First-principles data

Ge5Li2 (P4/mbm) | r²SCAN | formation enthalpy: -0.02 eV per atom
Cr3Ge (Cmmm) | GGA-PBE | formation enthalpy: 0.27 eV per atom
HgPbS2 (R3m) | PET-OMat-S (machine-learned potential) | formation enthalpy: -0.23 eV per atom
bismuth manganite (R3) | optB86b-vdW (remark: not the ground state; doubtful: it includes the strain energy of another functional's geometry) | formation enthalpy: -1.61 eV per atom
AsBNb2 (P63/mmc) | r²SCAN | formation enthalpy: -0.80 eV per atom
C2PbSn (P-4m2) | GGA-PBEsol | formation enthalpy: 1.09 eV per atom
AlN3Sc2 (P-3m1), P3m1 order with 17% unlike pairs | GGA-PBEsol | formation enthalpy: -1.77 eV per atom
BiSbSe3 (R3m) | r²SCAN+D4 | formation enthalpy: -0.36 eV per atom
scandium aluminate (C2/m) | MACE-MPA-0+D3(BJ) (machine-learned potential) | formation enthalpy: -3.42 eV per atom
CuIn3 (C2/m) | MACE-MPA-0 (machine-learned potential) | formation enthalpy: 0.08 eV per atom
Sr2NbTiO6 (P4/mmm) | rSCAN (remark: doubtful: it includes the strain energy of another functional's geometry) | formation enthalpy: -3.34 eV per atom
Ba2ZrTiO6 (P4/mmm) | r²SCAN (remark: doubtful: it includes the strain energy of another functional's geometry) | formation enthalpy: -3.50 eV per atom